Calculated properties

[r2SCAN] pyrochlore calcium pyrotantalate: thermal expansion contribution to the band gap temperature coefficient at 300 K = -0.01 meV/K, band gap shift due to zero-point lattice expansion = -2 meV, thermal expansion (TE) correction to the static-lattice bandgap at 300 K = -3 meV
[r2SCAN + SOC] Bi1 Ga1 O5 Sr1 (C2/c, monoclinic), n-type carriers: absolute Seebeck coefficient S(T = 300 K) at doping level N = 1e+18 cm⁻³ = -370 uV/K, absolute Seebeck coefficient S(T = 300 K) at doping level N = 1e+19 cm⁻³ = -183 uV/K, absolute Seebeck coefficient S(T = 300 K) at doping level N = 1e+20 cm⁻³ = -56 uV/K
[r2SCAN] Cu2 Ti1 (Cmcm, orthorhombic): phonon cut-off frequency ν_max = 284 1/cm, arithmetic mean of the phonon frequencies = 183 1/cm, Debye temperature from the mean phonon frequency = 351 K, largest frequency gap in the phonon band structure = 0 1/cm, zero-point energy = 34.0 meV atom⁻¹, specific heat at constant volume at 298 K = 0.399 kJ/(kg K)
[r2SCAN+rVV10] As1 Bi1 Se3 (R3m, rhombohedral) (remark: has imaginary modes): most negative phonon frequency = -46 1/cm, phonon cut-off frequency ν_max = 222 1/cm, highest long-wavelength LO phonon frequency ω_LO = 221 1/cm
[r2SCAN] Cu4 S4 Ti1 (I4̄2m, tetragonal): highest electromechanical coupling k² in the thickness-shear mode = 0.8 %, largest thin-film piezoelectric coefficient e_31,f = 0.18 C m⁻², energy-harvesting figure of merit FOM_max = 0.4 GPa
[r2SCAN+rVV10 and r2SCAN] HfSnTe4 (Cmc21) (remark: signs depend on the cell's orientation): piezoelectric matrix element d15 (strain-charge form) = 2.5 pC/N, piezoelectric matrix element d24 (strain-charge form) = 18.0 pC/N, piezoelectric matrix element d31 (strain-charge form) = -0.6 pC/N, piezoelectric matrix element d32 (strain-charge form) = 4.0 pC/N, piezoelectric matrix element d33 (strain-charge form) = 1.8 pC/N
[r2SCAN] Ag1 Al1 Cr4 S8 (F4̄3m, cubic): F_vib(50 K) = 47 meV atom⁻¹, F_vib(100 K) = 45 meV atom⁻¹, F_vib(200 K) = 33 meV atom⁻¹, F_vib(298 K) = 12 meV atom⁻¹, F_vib(600 K) = -92 meV atom⁻¹, F_vib(1000 K) = -288 meV atom⁻¹
[r2SCAN] Mg1 N6 Si2 Sr4 (Fddd, orthorhombic), at 300 K: 50% quantile of the κ_L-weighted phonon frequency distribution = 89 1/cm, 90% quantile of the κ_L-weighted phonon frequency distribution = 382 1/cm